First-principles data

crystal, symmetry, method, N(E) within ~0.4 eV of EF [states/eV per atom]
Zn2AgY5, "Fmmm, #69", DFT-r2SCAN, 1.042